Simulation summary

## Aurivillius-phase SBT in Cmc21, no. 36, Ar interstitial
HSE06 results
remark: the carriers may be the host's own; a lower state may be missing; this method missed its lab check
lowest stable charge: 0.00 e

## hexagonal lanthanum(III) oxide in P-3m1, no. 164, Au-for-La substitution
r2SCAN with HSE06 band edges results
remark: a further charge may be stable
lowest stable charge: -4 e